Simulation summary

Q: What does hybrid DFT (HSE06) give for IrVO4 (P21/c)?
A: The net magnetization is 0.00 μ_B/atom.

Q: What does hybrid DFT (HSE06) give for Ba1 Ca3 O8 (P2/c, no. 13)?
A: The theoretical E$_g$ is 4.19 eV.

Task: estimate the r²SCAN+rVV10 result for Ag1 Li1 Te4 Y2 (P2/m, no. 10).
Answer: heat of formation -1.30 eV per atom

Task: estimate the DFT (r2SCAN) result for La2Y5Hf6N15 (Cm).
Answer: theoretical E$_g$ 0.56 eV

Q: What does DFT (r2SCAN) give for Ca5 Ge1 Pd2 (I4/mcm, no. 140) (remark: the magnetic order is undecided)?
A: The maximum atomic magnetic moment μ$_{max}$ is 0.05 Bohr magnetons, the volume magnetization μ$_{0M}$ is 0.03 T and the Fermi-level spin polarization magnitude is 22 %.

Task: estimate the DFT (r2SCAN) result for Pd2AuAs6 (Pca21).
Answer: signed distance to the hull of all other phases (positive above) 15 meV atom⁻¹ and Fermi-level density of states 0.25 per eV per atom

Task: estimate the HSEsol result for F5 Hf1 In1 (Cmcm, no. 63).
Answer: theoretical E$_g$ 2.66 eV

Q: What does G0W0 from r²SCAN give for O22 P6 Pb1 Sb2 (R$\bar{3}$, no. 148)?
A: The theoretical G₀W₀ quasiparticle band gap is 3.47 eV.

Task: estimate the RPBE result for Bi1 Sb2 Te4 (R$\bar{3}$m, no. 166) (remark: on (0001)).
Answer: C$_{dl}$ (RPBE) 14.4 μF/cm² and DFT-RPBE potential of zero charge (pzc) -0.54 V

Q: What does DFT (r2SCAN) give for Ta2Al2GeSi (Amm2)?
A: The volume is 15.7 Å³/atom.

Task: estimate the r²SCAN+rVV10 result for Cs2 F1 O12 Sb4 Y1 (R$\bar{3}$, no. 148).
Answer: net magnetization 0.00 μ_B/atom

Task: estimate the r²SCAN+rVV10 result for Cl4 Mg1 O2 U1 (C2/m, no. 12).
Answer: heat of formation -2.49 eV per atom

Task: estimate the DFT (r2SCAN) result for Ce4 Os7 (P$\bar{3}$m1, no. 164) (remark: the magnetic order is undecided).
Answer: maximum atomic magnetic moment μ$_{max}$ 0.57 Bohr magnetons, volume magnetization μ$_{0M}$ 0.06 T, Fermi-level spin polarization magnitude 46 % and energetic preference for ferromagnetism over the lowest-lying alternative ordering 2 meV per magnetic atom

Q: What does band alignment (HSE06, as a correction to r²SCAN) give for a (10$\bar{1}$) slab of Cu2 Na1 Sc1 Se6 Sr1 Zr1 (P2$_1$, no. 4) (against: TiO2) (remark: about 1.8 eV less on a face of like energy)?
A: The energy barrier for hole transfer from rutile-phase TiO$_2$ calculated with HSE06 is -3.53 eV and the HSE06 minimum band offset relative to rutile TiO$_2$ is -3.53 eV.

Task: estimate the r²SCAN+U result for Ba2NiNbO6 (R-3m).
Answer: volume 13.2 Å³/atom

Task: estimate the DFT (r2SCAN) result for Ti3MoN4 (Pm-3m).
Answer: B$_0$ 312 GPa

Q: What does DFT (r2SCAN) give for a neutral gallium vacancy in Al1 Ga1 Na2 O4 (P2/m, no. 10)?
A: The change in net spin moment caused by a single vacancy is 3 Bohr magnetons.

Q: What does DFT (PBEsol) give for the (112) surface of TiTa3Si2 (Cmmm)?
A: The workfunction is 4.18 eV.

Q: What does DFT (r2SCAN) give for a (001) slab of Cs1 Pd2 Sn1 (Pmmn, no. 59)?
A: The specific surface energy is 0.18 J m⁻².

Q: What does DFT (PBEsol) give for B2 O6 Sr3 (R$\bar{3}$c, no. 167)?
A: The density is 4.34 g cm⁻³ and the signed distance to the hull of all other phases (positive above) is -76 meV atom⁻¹.

Task: estimate the r²SCAN+U result for Ac1 Ga1 O3 (R$\bar{3}$c, no. 167).
Answer: heat of formation -3.05 eV per atom

Q: What does DFT (r2SCAN) give for Co1 Ni5 (P$\bar{6}$m2, no. 187)?
A: The net magnetization is 0.92 μ_B/atom.

Q: What does hybrid DFT (HSE06) give for Na23AuSi12O36 (P1)?
A: The volume is 13.2 Å³/atom.

Task: estimate the DFT (r2SCAN) result for In2 V2 W15 (P4/mmm, no. 123).
Answer: density 16.18 g cm⁻³, signed distance to the hull of all other phases (positive above) 57 meV atom⁻¹, cohesive energy (E$_{coh}$) 7.02 eV per atom and Fermi-level density of states 0.36 per eV per atom

Q: What does DFT (r2SCAN) give for the (10-11) surface of Ta4BeB7 (P63/mmc)?
A: The specific surface energy is 2.06 J m⁻².

Experiment gives Cu2GeS3 (Cc) a formation enthalpy of -213.7 kJ/mol (298 K, EMF).
Task: estimate the r²SCAN+rVV10 result for monoclinic Cu2GeS3 (Cc).
Answer: heat of formation -0.41 eV per atom

Task: estimate the DFT (r2SCAN) result for Sc3Ti13C8 (P-3m1).
Answer: theoretical E$_g$ 0.00 eV

Q: What does DFT (PBEsol) give for Ba1 Ca2 N1 Te1 (P4/mmm, no. 123)?
A: The theoretical E$_g$ is 0.00 eV.

Q: What does DFT (r2SCAN) give for BaThCuZnSi2 (P3m1)?
A: The average energy of a set of vacancies is 1.92 eV.

Task: estimate the DFT (r2SCAN) result for Ga4 N13 P3 Si3 (P$\bar{4}$3n, no. 218).
Answer: volume 11.2 Å³/atom

Q: What does hybrid DFT (HSE06) give for La5B4N9 (Pbcm)?
A: The theoretical smallest direct gap is 2.20 eV and the theoretical energy gap including spin-orbit interaction is 2.20 eV.

Task: estimate the DFT (r2SCAN) result for Ni3Cu2 (C2/m) (remark: the magnetic order is undecided).
Answer: net magnetization 0.00 μ_B/atom